Computed values

crystal & case & functional & remark & ΔE$_{a}$,app (covered − clean), with gas-phase reference states [eV] \\
\hline
formation of CHC* and adsorbed atomic carbon from CCHC* on rhodium (211) precovered with O at an areal density of 19.7 at./nm² & A = 1.07 nm² & RPBE//rev-vdW-DF2 & the surface itself rearranges; may include a further rebuilding of the surface & 3.52 \\